Simulation summary

With r²SCAN+rVV10, we obtain for monoclinic Cs2Sc4O7 in P2_1/c a magnetization M of 0.00 μ_B/atom. Calculations on tetragonal TiTaO4 in I4_1md with DFT-r2SCAN yield a magnetization M of 0.00 μ_B/atom. With DFT-HSE06, we obtain for orthorhombic SiB3 in Imma a magnetization M of 0.00 μ_B/atom. Calculations on tetragonal LaTa2W2O11Cl2 in I4/mmm with r²SCAN+D4 (remark: the magnetic order is undecided) yield a magnetization M of 0.03 μ_B/atom. With DFT-HSE06, we obtain for monoclinic Cu3AsSe2S2 in C2 a magnetization M of 0.00 μ_B/atom. Calculations on monoclinic (N2Se2S)(CF3SO3) in P2_1/c with r²SCAN+rVV10 yield a magnetization M of 0.00 μ_B/atom. With r²SCAN+rVV10, we obtain for trigonal Cs5LiY6Se12 in P321 a magnetization M of 0.00 μ_B/atom. With DFT-r2SCAN, we obtain for triclinic Li2CaMgAl2N4 in P1 a magnetization M of 0.00 μ_B/atom. Calculations on triclinic TiZnAl5As7 in P1 with r²SCAN+rVV10 yield a magnetization M of 0.00 μ_B/atom. Calculations on orthorhombic RhBi3 in Pnma with rev-vdW-DF2 yield a magnetization M of 0.00 μ_B/atom. With DFT-r2SCAN, we obtain for Li2Ni2Ga3 in R-3m a magnetization M of 0.00 μ_B/atom. With HSEsol, we obtain for Tl2Mg24Te13Se13 in R3 a magnetization M of 0.00 μ_B/atom.